Computed values

[DFT (LDA)] SrCuO2 in P4/mmm, on the lattice of SrAgO2: calculated Eg = 0.00 eV; vs measured: unstrained SrCuO2 (phase not stated): optical gap = 1.8 eV
[DFT-PBEsol] Cu2CdIn2Se5 in Cm: calculated Eg = 0.00 eV